Computed values

LAK on r²SCAN geometries run on InGaZnO4 (R3m) with Ta on 6.25% of the Zn sites (7.7×10²⁰ cm⁻³), crystal with Ga and Zn in separate layers, periodic array of neutral dopants, at the undoped r2SCAN lattice, site symmetry m, no spin-orbit coupling (remark: not checked against measurements) finished: mean energy of the Ta d level in the conduction band relative to the VBM = 4.24 eV, energy above the valence band edge of the bottom of the conduction-band Ta d level = 4.16 eV, upper limit of the conduction-band Ta d level above the valence band maximum (VBM) = 4.36 eV, Ta d-level occupancy (level in the CB) = 0.0 %, fraction of the conduction-band Ta d level localized on Ta = 57 %